Compound & Space group & Case & Theory & Remark & Result \\
\hline
monoclinic Al2GeO5 & #15 & - & HSE06 hybrid DFT & - & calculated band gap 6.26 eV \\
orthorhombic CoRhGa6 & #65 & - & r2SCAN meta-GGA & - & density 7.38 g/cm³; energy above competing phases 10 meV/atom; cohesive energy 3.71 eV/atom; states at Fermi level 0.26 per eV per atom \\
orthorhombic Ba3Pt & #62 & - & r2SCAN meta-GGA & - & density 5.57 g/cm³; energy above competing phases 84 meV/atom; cohesive energy 3.44 eV/atom; states at Fermi level 0.80 per eV per atom \\
trigonal Hf4Al4C7 & #164 & - & r2SCAN meta-GGA & - & energy of formation -0.68 eV per atom \\
trigonal Sc7B8O3 & #164 & - & r2SCAN meta-GGA & - & density 4.01 g/cm³; energy above competing phases -38 meV/atom; cohesive energy 6.50 eV/atom; states at Fermi level 0.24 per eV per atom \\
CrRh3O6 & R-3 & - & r2SCAN meta-GGA & without scattering by spins & lattice thermal conductivity along a at 300 K by the Boltzmann equation in r2SCAN 46.75 W/(m K); lattice thermal conductivity along b at 300 K by the Boltzmann equation in r2SCAN 46.75 W/(m K); lattice thermal conductivity along c at 300 K by the Boltzmann equation in r2SCAN 44.79 W/(m K); mean lattice thermal conductivity with one isotope of each element at 300 K by the Boltzmann equation in r2SCAN 46.19 W/(m K); lattice thermal conductivity in its best direction at 300 K by the Boltzmann equation in r2SCAN 46.75 W/(m K) \\
rhombohedral La2Y2O5 & #166 & - & r2SCAN meta-GGA & - & density 6.51 g/cm³; energy above competing phases 60 meV/atom; cohesive energy 6.82 eV/atom; states at Fermi level 0.16 per eV per atom \\
tetragonal MoO2F & #123 & - & r2SCAN+U & - & energy of formation -2.13 eV per atom \\
La8Pt3Te5 & R-3m & - & r2SCAN meta-GGA & - & ratio of the second-greatest to the greatest of the three principal plasma energies 0.90; share of sunlight that a flat surface absorbs 64 %; transmittance of daylight through a film 10 nm thick 65 %; plasmonic quality −ε1/ε2 at 633 nm 0.00; reflectance at 633 nm 20 %; contrast of the reflectance between polarisations at 633 nm 1 points \\
rhombohedral VW6O12 & #146 & temperature: 300, grain: 50 & r2SCAN meta-GGA & - & share of the heat-carrying phonons' scattering that is by four-phonon collisions at 300 K by the Boltzmann equation in r2SCAN 1.8 %; free path beyond which half of the heat is carried at 300 K by the Boltzmann equation in r2SCAN 170.7 nm; share of the lattice thermal conductivity in r2SCAN at 300 K that is left in grains of 50 nm 25 % \\
tetragonal TiGe2O6 & #136 & (110) face & r2SCAN meta-GGA & - & ionization potential 8.05 eV \\
tetragonal LiIn2Pb & #123 & - & r2SCAN meta-GGA & - & net moment 0.00 μB per atom \\
TiNb3O8 & P-4m2 & - & r2SCAN meta-GGA & - & density 4.87 g/cm³; energy above competing phases 98 meV/atom; cohesive energy 6.72 eV/atom; states at Fermi level 0.44 per eV per atom \\
hexagonal RbB4N4 & #187 & wavelength: 1550, thickness: 10 & r2SCAN meta-GGA & - & least plasma energy over polarisations 1.06 eV; ratio of the second-greatest to the greatest of the three principal plasma energies 1; width of the clear window above the lowest plasmon 3.56 eV; reflectance at 1550 nm 65 %; plasmonic quality −ε1/ε2 at 1550 nm 4.57; lightness L* 46 \\
cinnabar-type HgSe & P3221 & - & at 0 K, r2SCAN+D4 & - & largest clamped n³r 127.3 pm/V; clamped n³r over the permittivity along the field in the best direction 6.93 pm/V; largest clamped Pockels coefficient r 4.90 pm/V \\
tetragonal La8GeSb5 & #82 & - & r2SCAN+rVV10 & - & width of the hyperbolic range of photon energy 0.00 eV; chroma C* 7; lightness L* 65; redness a* -1; yellowness b* -7; least plasma energy over polarisations 1.65 eV \\